First-principles data

crystal & space group & theory & elongation of the Wulff shape & degree of flatness of the equilibrium particle shape & percentage of total facet area from the dominant form in the equilibrium morphology [%] & area-weighted mean surface energy from the Wulff construction [J/m²] & formation energy E_f of 5 nm NPs [eV per atom] & equilibrium morphology sphericity \\
\hline
chalcopyrite GaCuS2 & I-42d, tetragonal & DFT (r2SCAN) & 1.22 & 1 & 39 & 0.58 & -0.624 & 0.92 \\